Computed values

NV [P-6m2, #187]; r²SCAN; mean net atomic charge of V from Bader (QTAIM) analysis 1.47 e; mean net atomic charge of N from Bader (QTAIM) analysis -1.47 e
NV2 [P-31m, #162]; r²SCAN; mean net atomic charge of V from Bader (QTAIM) analysis 0.89 e; mean net atomic charge of N from Bader (QTAIM) analysis -1.79 e
monoclinic (P21/c) HfO2 with V on 3.12% of the cation sites and N on 1.56% of the anion sites, stress-free, one quasi-random Hf31VO63N cell; r2SCAN+rVV10; mean V charge state from Bader partitioning, positive for electron loss 2.17 e; mean Hf charge state from Bader partitioning, positive for electron loss 2.72 e; mean O charge state from Bader partitioning, positive for electron loss -1.35 e; mean N charge state from Bader partitioning, positive for electron loss -1.14 e